{"formula": "NaN2HO6", "sg": "C2/c", "xc": "r²SCAN", "field gradient Vzz (Na) [×10²¹ V/m²]": 0.45, "field gradient's asymmetry (Na)": 0.48, "quadrupole coupling size (Na) [MHz]": 1.14, "highest NQR line (Na) [MHz]": 0.591, "field gradient Vzz (N) [×10²¹ V/m²]": 1.09, "field gradient's asymmetry (N)": 0.04}
{"formula": "Ga3 Ge2 O14 Pb3 Sb1", "sg": "P321, No. 150", "xc": "r²SCAN", "mean Bader basin volume (Pb) [Å³]": 21.7, "mean Bader basin volume (Ga) [Å³]": 8.2, "mean Bader basin volume (Ge) [Å³]": 8.1, "mean Bader basin volume (Sb) [Å³]": 8.8, "mean Bader basin volume (O) [Å³]": 14.5}
{"formula": "La2Pd3CuSi4", "sg": "P-4m2", "xc": "r²SCAN", "remark": "metallic, and in good metals electrons carry most of the heat", "bulk over shear modulus": 2.18, "longitudinal sound speed [km/s]": 5.33, "transverse sound speed [km/s]": 2.85, "mean sound speed [km/s]": 3.18, "Debye temperature [K]": 360, "minimum lattice thermal conductivity [W/(m K)]": 0.89}
{"formula": "Al1 Ba1 Np1 O6", "sg": "P312, No. 149", "xc": "r2SCAN shifted to the HSE06 gap+SOC", "computed onset above band gap [eV]": 0.14, "onset of direct absorption at 10 per μm [eV]": 3.72, "direct absorption at 589 nm [per μm]": 0.00, "efficiency of an ideal solar cell 0.5 μm thick by direct absorption [%]": 8.7}